Calculated properties

Pu2C3-type yttrium sesquicarbide, -1% uniaxial strain along [111]
functional: GGA-PBEsol
DOS near EF (about ±0.4 eV): 0.350 states/eV per atom
elastic strain energy: 0.245 meV per atom
longitudinal stress in uniaxial tension (+) or compression (−): -1.099 GPa

Pt7TaSi8 (space group Pm, monoclinic)
functional: GGA-PBEsol
DOS near EF (about ±0.4 eV): 0.304 states/eV per atom

spinel trinickel tetrasulfide
functional: GGA-PBE
DOS near EF (about ±0.4 eV): 0.608 states/eV per atom

AlB5As6 (space group P-62m, hexagonal)
functional: GFN1-xTB (tight binding)
DOS near EF (about ±0.4 eV): 0.095 states/eV per atom